Calculated properties

GeH4/α-Al2O3(0001) (clean surface), coverage 0.73 per nm², intact by HSE06-D3//r2SCAN+rVV10 (remark: not checked against measurements) => adsorption energy E_ads (negative = exothermic) -0.64 eV
bare TiN(100), reaction [C4H9O3P]H* + Ru(EtCp)2 → [C4H9O3P]Ru(EtCp)* + EtCpH (Ru(EtCp)2 = bis(ethylcyclopentadienyl)ruthenium) at a full inhibitor layer of butylphosphonic acid (bound by BuPO3H2 → PC4H10O3* + ½ H2; 5.6 per nm²), 1.78 nm² cell by r2SCAN+rVV10 (remark: not checked against measurements; from a constrained structure, not a true saddle; its electronic state is in doubt) => activation barrier from the adsorbed state 9.31 eV
product complex for the gas-phase ligand-exchange reaction B(CH3)3 + AlCl3 → BCl(CH3)2 + Al(CH3)Cl2, singlet by ωB97X-D3(BJ) => Al–C separation for the bond created by the reaction 1.94 Å, aluminum-carbon bond order from Mayer analysis for the bond that the reaction forms 1.11
V⁺ + H + 2e⁻ channel of gas-phase VH electron ionization by B2GP-PLYP-D3(BJ)//ωB97X-D3(BJ) (remark: not checked against measurements) => thermochemical reaction threshold ΔE(0 K) 8.96 eV
Ga dangling bond with two As and one O back-bond near the Al2O3/Ga-terminated GaAs(001) interface, 0.8 Å into the GaAs from interface 1, the upper cation-terminated (001) face of GaAs against Al2O3, total charge 0, reaction: Ga• + H2 → Ga-H + H by HISS (remark: one path at one site in one model; the released atom ends up bonded, not free; not checked against measurements) => energy of the initial state with respect to the neutral dangling bond plus free H2 0.48 eV, transition-state energy relative to the isolated neutral dangling bond and gas-phase H2 1.27 eV, final-state energy on the reaction path, measured from the unreacted neutral dangling bond and isolated H2 0.22 eV, ΔE_rxn (separated reactants → separated products) 1.29 eV
adsorbed N2O on Si(111):H with every surface Si site bearing one H, coverage 0.87 per nm², intact by r2SCAN+rVV10 (remark: not checked against measurements; at best metastable, as a reacted form is lower in r2SCAN+rVV10) => adsorption energy E_ads (negative = exothermic) -0.14 eV
BN (space group F-43m), C on N's site next to a vacancy of B, in its lowest form at each charge by HSE (remark: not checked against measurements) => lowest principal elastic dipole moment at charge -2 and EF = Ev (positive sign: defect expands the lattice) -5.7 eV, elastic dipole tensor, middle principal component, q = -2, EF at VBM, positive if the defect expands the lattice 15.0 eV, maximum eigenvalue of the elastic dipole tensor Pij for q = -2 and EF = E_VBM (positive = expansive) 15.0 eV
zinc-blende GaP (space group F-43m), interstitial Al, in the lowest form on its migration path by r²SCAN (remark: a rival form or path lies close; not checked against measurements) => lowest principal elastic dipole moment at charge +1 and EF = Ev (positive sign: defect expands the lattice) 8.8 eV, elastic dipole tensor, middle principal component, q = +1, EF at VBM, positive if the defect expands the lattice 11.2 eV, maximum eigenvalue of the elastic dipole tensor Pij for q = +1 and EF = E_VBM (positive = expansive) 11.2 eV